Computed values

BHf2Pb (P6_3/mmc, No. 194) (spin-orbit: if heavy) was studied in Ziman's formula (on r²SCAN's electron-phonon coupling, with PBEsol's spin-orbit correction), where its temperature coefficient of the phonon-limited resistivity at 300 K (r2SCAN, with any spin-orbit correction) equals 0.374 % per K.
MgNa2Nb4O8 (P2/m, No. 10) was studied in HSE06 hybrid DFT, where its net magnetic moment μ equals 0.00 Bohr magnetons per atom.
AlBe4Pt(110) surface (F-43m, No. 216) was studied in r2SCAN meta-GGA, where its work function equals 4.44 eV.
Within r2SCAN meta-GGA, BeLaSi(11-24) surface (P6_3/mmc, No. 194) is found to have a work function of 3.25 eV.
Within r²SCAN+U, the (10-11) surface of NaCr(SeO3)2 (P3) is found to have an E_surf of 0.57 J/m².
Ge3Lu3Sc2 (P6_3/mcm, No. 193) was studied in r2SCAN meta-GGA, where its decomposition energy ΔE_d (compound minus competing phases) equals -6 meV atom⁻¹ and its DOS at E_F equals 0.51 per eV per atom.
Within r2SCAN meta-GGA, LiRu7Rh4 (P-6m2) is found to have a density of 11.48 g/cm^3, a decomposition energy ΔE_d (compound minus competing phases) of 38 meV atom⁻¹, a cohesive energy (E_coh) of 5.63 eV per atom and a DOS at E_F of 0.84 per eV per atom.
Within Boltzmann equation in PET-MAD, on a structure that the potential relaxed and DFT didn't, As4Ga2GeHg (I-42m, No. 121) (temperature: 300, grain: 50) is found to have a mean LTC at 300 K (phonon Boltzmann equation, machine-learned force field) of 7.12 W/m-K, a lattice contribution to the thermal conductivity at 300 K, maximum over all directions (Boltzmann transport, machine-learnt potential) of 7.42 W/m-K, a smallest principal value of the MLIP-based BTE lattice thermal conductivity tensor at 300 K of 6.54 W/m-K, a κ_ph anisotropy ratio (max/min, 300 K, MLFF + BTE) of 1.13, a MLIP-BTE average κ_lat at 300 K with no isotope scattering of 7.20 W/m-K and a MLIP-predicted mean relative line width of the phonon modes at 300 K from the Peierls-Boltzmann equation of 1.09 %.
Within r2SCAN meta-GGA, rock-salt RaSe (Fm-3m) is found to have an E_form of -2.25 eV per atom.
Within Boltzmann equation in PET-MAD, on a structure that the potential relaxed and DFT didn't, Cs6CdTl6Pb6 (R-3) (temperature: 300) is found to have a mean LTC at 300 K (phonon Boltzmann equation, machine-learned force field) of 0.19 W/m-K, a lattice contribution to the thermal conductivity at 300 K, maximum over all directions (Boltzmann transport, machine-learnt potential) of 0.20 W/m-K, a smallest principal value of the MLIP-based BTE lattice thermal conductivity tensor at 300 K of 0.19 W/m-K, a κ_ph anisotropy ratio (max/min, 300 K, MLFF + BTE) of 1.05, a MLIP-BTE average κ_lat at 300 K with no isotope scattering of 0.19 W/m-K and a MLIP-predicted mean relative line width of the phonon modes at 300 K from the Peierls-Boltzmann equation of 7.14 %.
Mg4Ni6Ge2AsO16 (R3m) was studied in r²SCAN+U, where its average volume per atom equals 10.0 A^3/atom.
Within r2SCAN meta-GGA, CdGaSSb (Pmn2_1, No. 31) (temperature: 300) is found to have a lattice thermal conductivity along [001] at 300 K obtained by solving the BTE with r2SCAN force constants of 8.77 W/m-K.